{"compound": "lanthanum lutetium oxide", "space_group": "P3m1", "system": "ε = +1.5% along [11-20], all other strain components zero", "method": "PBE", "strain energy [meV per atom]": 1.861, "stress along the uniaxial loading direction (positive for tension) [GPa]": 2.962}